| formula | symmetry | case | method | remark | result |
|---|---|---|---|---|---|
| hexagonal gadolinium indate | - | - | DFT (PBEsol) | - | electronic contribution to the dielectric constant 4.75; ε_ionic 9.46; refractive index n 2.18; double refraction 0.022; below-gap reflectance 0.137; electronic part of the polarisability (αel) 9.43 Å³ per formula unit |
| triclinic silver ditungstate | P-1 | - | DFT (r2SCAN) | without LO-TO splitting | highest-frequency Γ mode without LO–TO splitting 981 cm^-1 |
| InCrO3 | R-3 | at 600 K | r²SCAN+U | - | upper cut-off frequency enclosing 50% of the integrated spectral thermal conductivity κ(ω) 69 cm^-1; upper cut-off frequency enclosing 90% of the integrated spectral thermal conductivity κ(ω) 183 cm^-1 |
| Fe3C-type Pd3Si | - | at T = 600 K | DFT (r2SCAN) | - | 100 × F_cubic/F_harmonic at classical thermal displacements 29; 100 × τ_4ph⁻¹/τ_total⁻¹ for heat-carrying modes 16; Wigner coherence term as a percentage of total κL 24 |